Computed values

Within LAK with a full core hole on r2SCAN geometries, an O atom (neighbours In at 2.06 Å (which has 6 O), In at 2.14 Å (5 O), In at 2.16 Å (6 O), In at 2.42 Å (6 O)) in reduced-density amorphous InGaZnO4 (ρ = 5.53 g cm⁻³) (defect-free, quenched sample 4, 1 eV broadening, energy scale calibrated to ZnO's measured peak) (remark: such values missed their lab check; a learned potential made the glass) is found to have an O K-edge absorption onset at a cross section of 0.25 Mb of 531.41 eV, an O K-edge absorption centroid position in the 528–548 eV window of 538.48 eV, a X-ray absorption peak energy E_p (O K edge, 1st of 4 peaks) of 533.0 eV, an energy of the 2nd of 4 maxima in the oxygen K-edge X-ray absorption spectrum of 537.1 eV, an O K-edge absorption peak energy (3rd of 4 peaks) of 539.7 eV and an O K-edge XAS peak position (4th of 4 peaks) of 542.1 eV.